First-principles data

Formula	Symmetry	Method	Calculated smallest direct gap [eV]
hexagonal AlB3N4	P-6m2, hexagonal	HSE	4.355